With GW (G0W0 from PBE), we obtain for SrTiO3 (P4mm) a theoretical smallest direct gap of 3.725 eV. Experimentally, SrTiO3 (cubic perovskite) has a smallest direct gap of 3.75 eV (Γ-Γ). With HSE06@PBE, we obtain for rock-salt AgCl (Fm-3m) (+4.5% shear strain between [001] and [110]) a theoretical smallest direct gap of 4.109 eV. In the lab, unstrained AgCl (Fm-3m) shows a smallest direct gap of 5.15 eV. With mBJ, we obtain for Sc3In3AlN7 (Cm) (under biaxial strain of +2% in the (001) plane) a theoretical smallest direct gap of 2.208 eV. Calculations on a two-dimensional crystal of Ga2SbAsSe3Te3 with DFT-PBEsol yield a theoretical smallest direct gap of 0.624 eV. Calculations on chalcopyrite LiInSe2 with PBE0+D3(BJ) yield a theoretical smallest direct gap of 3.101 eV. As measured, LiInSe2 (orthorhombic, Pna21) has a band gap of 2.86 eV (direct). With r²SCAN+D3(BJ), we obtain for BiSbSeTe2 (C2/m) (under biaxial strain of +0.8% in the (100) plane) a theoretical smallest direct gap of 0.230 eV. Calculations on AlBiFe2O6 (R3) with DFT-r2SCAN yield a theoretical smallest direct gap of 1.397 eV. Calculations on S (P3_121) (under biaxial strain of +0.8% in the (11-20) plane) with PBE+D3(BJ) yield a theoretical smallest direct gap of 2.072 eV.